At the LDA level, ScSn (Cmcm) shows a density of states N(E) averaged over approximately EF ± 0.2 eV of 0.621 states/eV per atom and an avg. Fermi velocity vF of 4.073 10⁵ m/s.
At the r2SCAN level, MnCo (Pmma) (at 8 GPa) shows a density of states N(E) averaged over approximately EF ± 0.2 eV of 0.799 states/eV per atom and an avg. Fermi velocity vF of 3.219 10⁵ m/s.
According to revTPSS, Zr₂N₂Te (P6₃/mmc) (at 10 GPa) has a density of states N(E) averaged over approximately EF ± 0.2 eV of 0.090 states/eV per atom.
At the PBEsol+SOC level, Ba₂Cu₂In (Immm) shows a density of states N(E) averaged over approximately EF ± 0.2 eV of 0.663 states/eV per atom.
According to r2SCAN, Ba4La2AlInO2 (I4/mmm) has a density of states N(E) averaged over approximately EF ± 0.2 eV of 0.734 states/eV per atom.
According to TM, PtGeSi (F-43m) has a density of states N(E) averaged over approximately EF ± 0.2 eV of 0.403 states/eV per atom and an avg. Fermi velocity vF of 8.716 10⁵ m/s.
At the PBEsol level, SrNi₂As₂ (I4/mmm) ((100) plane strained biaxially by +3%) shows a density of states N(E) averaged over approximately EF ± 0.2 eV of 0.612 states/eV per atom, a strain energy of 14.54 meV atom⁻¹ and an average in-plane stress (σxx + σyy)/2 (tensile > 0) of 4.049 GPa.
According to PBEsol, HfTa (Fd-3m) (keeping the HfW lattice) has a density of states N(E) averaged over approximately EF ± 0.2 eV of 1.469 states/eV per atom and an avg. Fermi velocity vF of 4.727 10⁵ m/s.
According to HSE06+D3(BJ), 3R-tantalum diselenide (at 4 GPa) has a density of states N(E) averaged over approximately EF ± 0.2 eV of 0.588 states/eV per atom and an avg. Fermi velocity vF of 3.798 10⁵ m/s.
At the BLYP level, Ca₂MgGa₃ (R-3m) shows a density of states N(E) averaged over approximately EF ± 0.2 eV of 0.506 states/eV per atom.
At the LDA (VWN) level, Ge₃S₂Se₄ (P-3m1) shows a density of states N(E) averaged over approximately EF ± 0.2 eV of 0.237 states/eV per atom.
At the HSE06 level, PdAu2Zn2 (R-3m) (at 6 GPa) shows a density of states N(E) averaged over approximately EF ± 0.2 eV of 0.186 states/eV per atom.
According to r2SCAN, NiCuIn₄ (P4/mmm) has a density of states N(E) averaged over approximately EF ± 0.2 eV of 0.341 states/eV per atom.
According to HSE06, VCrIr₃Mn₃ (P-6m2) has a density of states N(E) averaged over approximately EF ± 0.2 eV of 0.957 states/eV per atom.
According to r2SCAN+rVV10, Zr2Sn (I4/mmm) has a density of states N(E) averaged over approximately EF ± 0.2 eV of 0.531 states/eV per atom and an avg. Fermi velocity vF of 2.980 10⁵ m/s.
According to HSE06, Fe₂CrCSn (P4/mmm) (-3% [001] uniaxial strain) has a density of states N(E) averaged over approximately EF ± 0.2 eV of 0.350 states/eV per atom, a spin polarisation near the Fermi level of -20.66 % and a largest single-site spin moment (m_max) of 3.092 Bohr magnetons.
According to HSE06, HfZrZnGa (I-4m2) has a density of states N(E) averaged over approximately EF ± 0.2 eV of 0.558 states/eV per atom and an avg. Fermi velocity vF of 4.318 10⁵ m/s.
At the PBEsol level, MgMn2Au3 (P4/mmm) (remark: not the ground state) shows a density of states N(E) averaged over approximately EF ± 0.2 eV of 0.508 states/eV per atom, a spin polarisation near the Fermi level of -42.05 %, an arithmetic mean of the Voigt and Reuss shear moduli of 36.12 GPa, an aggregate Young's modulus Y (VRH) of 98.36 GPa, a single-crystal elastic constant C11 of 135.5 GPa and a single-crystal elastic constant C12 of 112.0 GPa.
At the vdW-DF2 level, Nb₂CSi (Imm2) (keeping the W₂CSi lattice) (remark: doubtful: the cells may differ in a second way, such as a distortion that only some of them made, so their differences needn't come from the stated change) shows a density of states N(E) averaged over approximately EF ± 0.2 eV of 0.530 states/eV per atom and an avg. Fermi velocity vF of 3.245 10⁵ m/s.
According to LDA, YNi₃Cu₂ (P6/mmm) has a density of states N(E) averaged over approximately EF ± 0.2 eV of 0.638 states/eV per atom.
At the BLYP level, SrZn3Si (I4mm) (remark: doubtful) shows a density of states N(E) averaged over approximately EF ± 0.2 eV of 0.316 states/eV per atom.
At the HISS+SOC level, Rb2SrIn (P4/mmm) (on the lattice of Ba2SrIn) (remark: doubtful) shows a density of states N(E) averaged over approximately EF ± 0.2 eV of 1.196 states/eV per atom and an avg. Fermi velocity vF of 2.128 10⁵ m/s.
According to r2SCAN, LaPt2In2B (P4/mmm) has a density of states N(E) averaged over approximately EF ± 0.2 eV of 0.574 states/eV per atom.
According to optPBE-vdW, PtTiCuAl (P4₂/mmc) has a density of states N(E) averaged over approximately EF ± 0.2 eV of 0.562 states/eV per atom, a spin polarisation near the Fermi level of 36.15 % and a largest single-site spin moment (m_max) of 0.504 Bohr magnetons.